Computed values

(2×1)-reconstructed Si(100) surface with each dimer atom capped by a single H, band of the Ru-C stretch of CH bonded to two C and Ru (the higher in wavenumber of 2 such; one mode per cell) at the reacting site after the step Si-H* + RuCp2 → Si-Ru(C5H5)* + CpH, in-plane cell area of 1.2 nm² / PBEsol (remark: the product may have lower forms) / harmonic wavenumber 432 cm-1
amorphous SiO2 with 4.1 OH per nm², band of the bend of OH bonded to Si (the higher in wavenumber of 2 such; one mode per cell) at the reacting site after the step O-SiHCl2* + H2O → O-SiHCl(OH)* + HCl (earlier: SiHCl3 binds at O-H and loses Cl as HCl), 1.5 nm² cell / r2SCAN+rVV10 (remark: such values missed their lab check in r2SCAN+rVV10; one small patch, and a learned potential made the glass; the product may have lower forms) / harmonic wavenumber 1223 cm-1 / harmonic wavenumber with D in place of H 875 cm-1